DFT results

r2SCAN on HSE06 geometries run on w-aluminum nitride, Al-site Ni, charge -2, spin 1/2, about Cs symmetry, nucleus: N with 4 Al at 1.88 to 1.90 Å, 3.18 Å from the atom with the most spin (remark: in a test radical the isotropic part was over 25% off the all-electron value) finished: isotropic ¹⁴N hfcc = 3.02 MHz, nitrogen-14 anisotropic hyperfine parameter (A∥ − a)/2 = 0.57 MHz
r2SCAN on HSE06 geometries run on hexagonal gallium(III) nitride, Ga-site Ca next to Ga-site Zn, charge -1, spin 1/2, about Cs symmetry, nucleus: N with 3 Ga at 1.91 to 1.92 Å and 1 Zn at 2.00 Å, 3.11 Å from the atom with the most spin, mean of 2 alike (remark: in a test radical the isotropic part was over 25% off the all-electron value) finished: isotropic ¹⁴N hfcc = 2.93 MHz, nitrogen-14 anisotropic hyperfine parameter (A∥ − a)/2 = 1.95 MHz